First-principles data

ωB97M-V/SMD//B3LYP-D4 predicts that the second transition state for H2SO4-assisted hydrolysis of the Si–N bond in the silicon nitride cluster model Si(NH2)2F-NHSiH3 in aqueous solution (3 further explicit waters, etchant at 1 mol/L, its parts already together, associative path; at this point: 2 H transfers) has a Si-N Wiberg bond order (bond to the leaving group) of 0.82, an intrinsic atomic orbital charge on the central Si of 1.82 e and an intrinsic atomic orbital charge on the leaving N of -1.17 e. ωB97M-V/SMD//B3LYP-D4 gives the third intermediate in the aqueous cleavage of the Si-N bond of Si(NH2)2F-NHSiH3 (a cluster model of silicon nitride) by HF2⁻ with NH4⁺ (3 further explicit waters, etchant at 1 mol/L, its parts already together, associative path; at this point: adduct) a Si-N Wiberg bond order (bond to the leaving group) of 0.65, an intrinsic atomic orbital charge on the central Si of 1.88 e and an intrinsic atomic orbital charge on the leaving N of -1.20 e. ωB97M-V/SMD//B3LYP-D4 gives the fifth transition state in the aqueous cleavage of the Si-N bond of Si(NH2)3-N(CH3)SiH3 (a cluster model of SiCN) by acid hydrolysis with H3O⁺ (3 further explicit waters, etchant at 1 mol/L, associative path; at this point: H transfer) a Si-N Wiberg bond order (bond to the leaving group) of 0.54, an intrinsic atomic orbital charge on the central Si of 1.72 e and an intrinsic atomic orbital charge on the leaving N of -0.88 e. ωB97M-V/SMD//B3LYP-D4 predicts that the third intermediate in the aqueous cleavage of the Si-N bond of Si(NHSiH3)F2-NHSiH3 (a cluster model of silicon nitride) by water (3 further explicit waters, in pure water, associative path; at this point: adduct) has a Si-N Wiberg bond order (bond to the leaving group) of 0.40, an intrinsic atomic orbital charge on the central Si of 1.90 e, an intrinsic atomic orbital charge on the leaving N of -0.94 e and a Si-O Wiberg bond order (new bond) of 0.71.